Crystal	Symmetry	Case	Method	Remark	Surface energy per unit area [J/m^2]
Sn2O(SO4)	P-421c, #114	(101) face	r2SCAN	-	0.32
MgCu2Si2 (102) surface	I4/mmm, #139	-	r2SCAN	-	1.14
MgZnO2	Pna21	(100) surface	r2SCAN	-	1.30
Ni5Zn8 (321) surface	I-43m, #217	spin-unpolarized	r2SCAN	-	1.63
La4MgAl2O10	I4/mmm	(001) surface	r2SCAN	-	1.02
Bi3OTe3 (10-11) surface	P63/m, #176	-	r2SCAN+rVV10	-	0.32
Cu3AsS4 (210) surface	P-43m, #215	-	r2SCAN+rVV10	perhaps lowered by a distortion	0.04
LaPt4Au	F-43m	(110) surface	r2SCAN	-	1.48
Sr2YTaO6 (001) surface	P21/c, #14	-	r2SCAN	-	1.21
Zn15Hf16GeO48	R3	(0001) surface	r2SCAN	may be polar	1.40
Ti2AsSe2 (0001) surface	R-3m, #166	-	r2SCAN	-	0.05
MgNiP2S6 (001) surface	P21, #4	-	r2SCAN+rVV10	-	0.55
Cr2B	Fddd	(013) surface	r2SCAN	-	3.14
orthorhombic inverse perovskite Sr3SiO (110) surface	-	-	r2SCAN	-	0.82
Ti2CSe2 (0001) surface	P-3m1, #164	-	r2SCAN	-	0.04
Mg9Zn2As4Te5 (01-15) surface	R-3m, #166	-	r2SCAN+rVV10	-	0.64